Calculated properties

SevenNet-l3i5 (machine-learned potential) predicts that a neutral P interstitial in In2GaP3 (Pmn21) (24-atom cell, from the pure elements) has a formation energy of 2.33 eV.

DFT-HSE06 predicts that a neutral vacant Sc site (VSc) in ScFe4Si2 (P4_2/mnm) (28 atoms per supercell, pure elements as reference) (remark: doubtful: it includes the strain energy of another functional's geometry) has a formation energy of 3.57 eV.

rVV10 gives a neutral Cd vacancy in PbCdSTe (Pmm2) (32-atom cell, from the pure elements) (remark: doubtful: a reported test of magnetic order or of stability may not show what is said of it) a formation energy of 0.60 eV.

PET-OMAD-S (machine-learned potential) predicts that neutral Al on the Ca site (AlCa) in CaAgAl6 (P4/mmm) (32 atoms per supercell, pure elements as reference) has a formation energy of 2.37 eV.

PET-OMAD-S (machine-learned potential) predicts that neutral Ta on the Te site (TaTe) in ZrTaSe2Te2 (P-3m1) (24 atoms per supercell, pure elements as reference) (remark: doubtful: it includes the strain energy of another functional's geometry) has a formation energy of 3.22 eV.

OFR2 predicts that a neutral vacant Sn site (VSn) in SnMoSe4 (Cm) (36 atoms per supercell, pure elements as reference) (remark: doubtful: it includes the strain energy of another functional's geometry) has a formation energy of 1.39 eV.

r2SCAN+SOC predicts that a neutral vacant In site (VIn) in Au9CuIn2 (P4/mmm) (24 atoms per supercell, pure elements as reference) (remark: doubtful: it includes the strain energy of another functional's geometry) has a formation energy of 0.79 eV.

DFT-r2SCAN gives a neutral vacant Sb site (VSb) in Ta2NbSb (P4_2/mmc) (32 atoms per supercell, pure elements as reference) a formation energy of 5.29 eV.